Simulation summary

Compound	Space group	Theory	Density [g cm⁻³]	Decomposition energy ΔE$_{d}$ (compound minus competing phases) [meV atom⁻¹]	Atomization energy per atom [eV/atom]
LiBH$_{3}$	C2/m	r2SCAN meta-GGA	0.95	10	3.33